{"formula": "surface dissociation step CH3C(CH3)NH* + * → CH3C(CH2)NH* + H* on Hf/N-terminated HfN(100)", "xc": "harmonic transition-state theory on r2SCAN+rVV10//rev-vdW-DF2", "remark": "the same calculation in rev-vdW-DF2 missed its lab check on barriers; the barrier may be far too high, as the path may not begin at the reactant's lowest pose", "log10 of the rate constant of the forward reaction in s⁻¹ at 200 °C": 2.0, "log10 of the rate constant of the forward reaction in s⁻¹ at 300 °C": 4.1, "log10 of the rate constant of the forward reaction in s⁻¹ at 400 °C": 5.5, "log10 of the reverse rate constant in s⁻¹ at 300 °C, per site at unit coverages": -2.0, "base-10 logarithm of the reactive sticking coefficient at 300 °C": 0.0}
{"formula": "H loss from SiH2I2* to give SiHI2* and H* on the Si-terminated (111) facet of CoSi2 already carrying 6.3 I adatoms per nm²", "case": "periodic surface cell of 1.12 square nanometres", "xc": "harmonic transition-state theory on rev-vdW-DF2", "remark": "this method missed its lab check on clean surfaces' barriers; the layer has a lower arrangement that the search missed", "log10 of the rate constant of the forward reaction in s⁻¹ at 200 °C": 4.5, "log10 of the rate constant of the forward reaction in s⁻¹ at 300 °C": 6.1, "log10 of the rate constant of the forward reaction in s⁻¹ at 400 °C": 7.2, "log10 of the reactive sticking coefficient at 300 °C, neglecting site blocking by the layer": -6.7}
{"formula": "the reaction Al(N(CH3)2)2* + Ti(CH3)Cl3* → Al(N(CH3)2)2Cl* + Ti(CH3)Cl2* on Al-terminated Al3Ti(110)", "xc": "harmonic transition-state theory on RPBE//rev-vdW-DF2", "log10 of the site-normalized forward rate constant in s⁻¹ at unit coverages, 200 °C": 3.9, "log10 of the site-normalized forward rate constant in s⁻¹ at unit coverages, 300 °C": 5.4, "log10 of the site-normalized forward rate constant in s⁻¹ at unit coverages, 400 °C": 6.5, "log10 of the reverse rate constant in s⁻¹ at 300 °C, per site at unit coverages": 6.3}
{"formula": "the reaction Mo(N(CH3)2)4(NH3)* → Mo(N(CH3)2)3(NH3)* + N(CH3)2* on Mo/N-terminated β-Mo2N(001)", "xc": "harmonic transition-state theory on RPBE//rev-vdW-DF2", "remark": "only an estimate, as no saddle converged", "log10 of the rate constant of the forward reaction in s⁻¹ at 200 °C": 10.5, "log10 of the rate constant of the forward reaction in s⁻¹ at 300 °C": 10.9, "log10 of the rate constant of the forward reaction in s⁻¹ at 400 °C": 11.2, "log10 of the reverse rate constant in s⁻¹ at 300 °C, per site at unit coverages": -2.0}
{"formula": "the reaction AlH3(N(CH3)3)* → AlH2(N(CH3)3)* + H* on Rh(111) precovered with 11.9 Al per nm²", "case": "1.01 nm² cell", "xc": "harmonic transition-state theory on r2SCAN+rVV10//rev-vdW-DF2", "remark": "the same calculation in rev-vdW-DF2 missed its lab check on clean surfaces' barriers; the barrier may be too high, as the path starts above the reactants' lowest state; the surface itself rearranges; the layer rearranges into a higher form than its reference, and a lower one may exist; the search may have missed a lower arrangement of the layer; the slab's lower magnetic state isn't used; may be too fast, as any rise to the separated fragments isn't counted", "log10 of the rate constant of the forward reaction in s⁻¹ at 200 °C": 12.1, "log10 of the rate constant of the forward reaction in s⁻¹ at 300 °C": 12.3, "log10 of the rate constant of the forward reaction in s⁻¹ at 400 °C": 12.4, "base-10 logarithm of the reactive sticking coefficient at 300 °C": 0.0}
{"formula": "surface reaction Al(CH3CH(CH2)CH3)2F(ads) → Al(CH3CH(CH2)CH3)2(ads) + F(ads) on NiAl(100) with Al termination", "xc": "harmonic transition-state theory on RPBE//rev-vdW-DF2", "log10 of the rate constant of the forward reaction in s⁻¹ at 200 °C": 8.7, "log10 of the rate constant of the forward reaction in s⁻¹ at 300 °C": 9.4, "log10 of the rate constant of the forward reaction in s⁻¹ at 400 °C": 9.9, "log10 of the reverse rate constant in s⁻¹ at 300 °C, per site at unit coverages": 7.8, "base-10 logarithm of the reactive sticking coefficient at 300 °C": -1.0}
{"formula": "reaction Ir(C2H4)2(acac)* + O* → Ir(C2H4)2* + CH3C(O)2CHC(CH3)O* on Ir(111) precovered with 7.4 O per nm²", "case": "1.61 nm² cell, acac: acetylacetonate", "xc": "harmonic transition-state theory on r2SCAN+rVV10//rev-vdW-DF2", "remark": "the same calculation in rev-vdW-DF2 missed its lab check on clean surfaces' barriers; only an estimate, as no saddle converged; may be too fast, as any rise to the separated fragments isn't counted", "log10 of the site-normalized forward rate constant in s⁻¹ at unit coverages, 200 °C": -8.0, "log10 of the site-normalized forward rate constant in s⁻¹ at unit coverages, 300 °C": -3.9, "log10 of the site-normalized forward rate constant in s⁻¹ at unit coverages, 400 °C": -1.0}
{"formula": "MoCl4* → MoCl3* + Cl* on Mo(110) precovered with 7.1 NH/nm²", "case": "periodic surface cell of 1.12 square nanometres", "xc": "harmonic transition-state theory on rev-vdW-DF2", "remark": "this method missed its lab check on clean surfaces' barriers; the layer rearranges into a higher form than its reference, and a lower one may exist; it may split as it lands; the layer has a lower arrangement that the search missed; the search may have missed a lower arrangement of the layer; may be too fast, as any rise to the separated fragments isn't counted", "log10 of the rate constant of the forward reaction in s⁻¹ at 200 °C": 9.4, "log10 of the rate constant of the forward reaction in s⁻¹ at 300 °C": 9.9, "log10 of the rate constant of the forward reaction in s⁻¹ at 400 °C": 10.3}
{"formula": "reaction AlH3(N(CH3)3)* → AlH3* + N(CH3)3* on Al-terminated θ-CuAl2(001) precovered with 21.9 Cu per nm²", "case": "periodic surface cell of 1.46 square nanometres", "xc": "harmonic transition-state theory on r2SCAN+rVV10//rev-vdW-DF2", "remark": "the same calculation in rev-vdW-DF2 missed its lab check on clean surfaces' barriers; the surface itself rearranges; the layer rearranges into a lower form than its reference; an adsorbed state may be short-lived; it may split as it lands; the layer has a lower arrangement that the search missed; counts from the reactant's rearranged layer; the layer is metastable; may be too fast, as any rise to the separated fragments isn't counted", "log10 of the rate constant of the forward reaction in s⁻¹ at 200 °C": 5.2, "log10 of the rate constant of the forward reaction in s⁻¹ at 300 °C": 6.6, "log10 of the rate constant of the forward reaction in s⁻¹ at 400 °C": 7.6}
{"formula": "SiH(CH3)2* fragmentation step giving SiHCH3* + CH3* on an Pt(111) slab", "xc": "harmonic transition-state theory on rev-vdW-DF2", "remark": "this method missed its lab check on barriers; an earlier saddle may be higher; a reactant or product has no intact minimum; further bonds break past the saddle", "log10 of the rate constant of the forward reaction in s⁻¹ at 200 °C": 11.2, "log10 of the rate constant of the forward reaction in s⁻¹ at 300 °C": 11.3, "log10 of the rate constant of the forward reaction in s⁻¹ at 400 °C": 11.3}
{"formula": "the reaction RhCl3* → RhCl2* + Cl* on Si-terminated MnP-type RhSi(011) (axes b < a < c) precovered with 20.2 Rh per nm²", "case": "1.58 nm² cell", "xc": "harmonic transition-state theory on optB88-vdW//rev-vdW-DF2", "remark": "the same calculation in rev-vdW-DF2 missed its lab check on clean surfaces' barriers; an adsorbed state may be short-lived; it may split as it lands; the saddle is mainly another motion than the bond's breaking; may be too fast, as any rise to the separated fragments isn't counted", "log10 of the rate constant of the forward reaction in s⁻¹ at 200 °C": 10.6, "log10 of the rate constant of the forward reaction in s⁻¹ at 300 °C": 11.0, "log10 of the rate constant of the forward reaction in s⁻¹ at 400 °C": 11.2}
{"formula": "reaction NiCp(NO)* → Ni(NO)* + (Cp)* on Ni/Si-terminated NiSi(111) precovered with 5.2 Cl per nm²", "case": "periodic surface cell of 1.16 square nanometres", "xc": "harmonic transition-state theory on RPBE//rev-vdW-DF2", "remark": "the layer rearranges into a higher form than its reference, and a lower one may exist; the saddle has no imaginary mode on a rigid slab; the surface itself rearranges; the search may have missed a lower arrangement of the layer; a lower path may have been missed; DFT didn't follow the whole path; may be too fast, as any rise to the separated fragments isn't counted; the reactant is unbound in this method, so this means little", "log10 of the rate constant of the forward reaction in s⁻¹ at 200 °C": -9.1, "log10 of the rate constant of the forward reaction in s⁻¹ at 300 °C": -5.4, "log10 of the rate constant of the forward reaction in s⁻¹ at 400 °C": -2.7}